Simulation summary

Formula, Space group, Case, Theory, Remark, Result
Ga₃LiNa₂S₃Se₃ (101̄0), #157, 5.6 Å film, DFT-PBE, "doubtful: the cells may differ in a second way, such as a distortion that only some of them made, so their differences needn't come from the stated change", surface energy γ 0.1 J m⁻²
GaAlNAs, P3m1, "(11-20) surface, 7.0 Å film", DFT (LDA), doubtful: it includes the strain energy of another functional's geometry, surface energy γ 0.2 J m⁻²
TiWO5, Pmn21, -, DFT-PBE, -, lattice parameter along the a axis 3.802 Å; cell parameter along the b axis 3.939 Å; c 12.66 Å; mass density 5.462 g/cm^3; average nearest-neighbor distance ⟨dNN⟩ 1.807 Å; shortest interatomic distance 1.687 Å
HfSn₄Ge₃N₈, #6, -, PET-OMat-S (machine-learned potential), -, Hill-averaged shear modulus GH 51.19 GPa; isotropic Young's modulus in the Voigt–Reuss–Hill (VRH) scheme 129.0 GPa; highest phonon frequency at q = 0 for the cell used in the calculation 788.0 cm^-1; energy relative to the composition-weighted average of SnGeN₂ and SnHfN₂ in their Ima2 forms 5.951 meV atom⁻¹; Poisson's ratio (Voigt–Reuss–Hill average) 0.260; isotropic aggregate VP 4.831 km s⁻¹
TiNb2N3, P21/m, -, DFT-r2SCAN, -, lattice parameter along the a axis 2.963 Å; cell parameter along the b axis 5.420 Å; c 7.825 Å
rutile magnesium fluoride (001), #136, 7.7 Å film, DFT (LDA), -, VBM depth below vacuum 7.9 eV
C15 ZrV2, Fd-3m, -, LAK, -, electronic density of states near the Fermi level (within about 0.4 eV) 2.001 states/eV per atom
α-ZnP2, P43212, "(001) surface, 18.4 Å film", DFT-PBEsol, -, VBM depth below vacuum 5.0 eV
aluminum antimonide, -, "(112̄0)-oriented slab, about 11 Å thick", DFT-HSE06, -, electron affinity χ 3.7 eV
TaCu₃SeS₃, #160, -, PET-OMat-S (machine-learned potential), -, volume per atom 22 Å³ per atom
Y₄O₄TeSe, #65, -, MACE-MPA-0 (machine-learned potential), -, incompressibility 71 GPa
HfPdSi, Pnma, "(001) surface, 3.8 Å film", HSE03, -, calculated bandgap 0.0 eV